Computed values

MACE-MPA-0 (machine-learned potential) run on CuPt-ordered InGaP₂, (112̄0) surface plane, thickness t = 6.1 Å finished: surface energy = 0.59 J/m2
PBEsol run on AgCuS (space group Pnma, no. 62), (010) surface plane, thickness t = 7.9 Å finished: electron affinity = 4.12 eV
RPBE run on GeSiO₄ (space group C222₁, no. 20), Sb replacing Ge (Sb_{Ge}), substituted fraction x = 1/4 finished: net spin moment of the cell = 1 μB, largest spin moment on one atom = 0.198 μB
PBEsol run on CuAlTe₂ (space group R3̄m, no. 166), (112̄0) surface plane, thickness t = 7.9 Å finished: ionization energy = 5.14 eV
PBEsol run on Si₅C₃Ge₂ (space group Cm, no. 8), neutral Ge-on-Si antisite defect (Ge_{Si}) (site 1 of 5), pure-element reservoirs, 30-atom supercell (remark: doubtful: it includes the strain energy of another functional's geometry) finished: defect formation energy = 0.56 eV
LDA run on Ca₂AgSi (space group Amm2, no. 38), (010) surface plane, thickness t = 3.9 Å finished: density of states within about 0.2 eV of the Fermi level = 0.725 states/eV per atom
optB86b-vdW run on Nb (space group Im3̄m, no. 229), (001) surface plane, thickness t = 16.5 Å (remark: doubtful: it includes the strain energy of another functional's geometry) finished: surface energy = 2.64 J/m2; vs experiment: Nb (Im-3m): mean surface energy = 2.1 J/m² (high temperature, near melting point)
revPBE run on Sn₃SiGe₄ (space group P4̄3m, no. 215) finished: density of states within about 0.4 eV of the Fermi level = 0.066 states/eV per atom, energy of mixing from SiGe and SnGe in the F-43m structure = 32.10 meV/atom
MACE-MPA-0 (machine-learned potential) run on ZnSnN₂ (space group P6̄m2, no. 187), neutral interstitial O atom (Oᵢ), pure-element reservoirs, 32-atom supercell finished: defect formation energy = 0.16 eV
PW91 run on AlF₃ (space group Pm3̄m, no. 221), Zn replacing Al (Zn_{Al}), 25% Zn substitution (remark: doubtful: a missing or small moment may come from starting with too little spin, or none) finished: calculated widest gap near the Fermi level = 7.382 eV; vs experiment: undoped AlF3 (R-3c): band gap = 11.0 eV (approximate value)
PBE+D3(BJ) run on Al₄P₃Sb (space group P1, no. 1) finished: calculated widest gap near the Fermi level = 0.757 eV, calculated gap between filled and empty levels = 0.757 eV
rev-vdW-DF2 run on Pb₂ZnO₃ (space group P4mm, no. 99), In replacing Pb (In_{Pb}) (site 3 of 4), 12.5% In substitution finished: calculated widest gap near the Fermi level = 1.038 eV, calculated gap between filled and empty levels = 0.000 eV